At the r2SCAN+rVV10 level, the ligand transfer F* + PCl3 → Cl* + PFCl2, which hands Cl to a top Si atom (originally bonded to 3 O and 1 F) on α-cristobalite SiO2(101) with 4.9 × 10¹⁴ F atoms per cm² (1.63 nm² supercell) shows a Cl-Si distance at the transition state (a bond that the reaction forms) of 2.41 Å, a P-F distance at the transition state (a bond that the reaction forms) of 2.04 Å, a P-Cl distance at the transition state (a bond that the reaction breaks) of 2.59 Å, a F-Si distance at the transition state (a bond that the reaction breaks) of 1.72 Å and a lower bound on the transition state's imaginary frequency of 109 cm-1.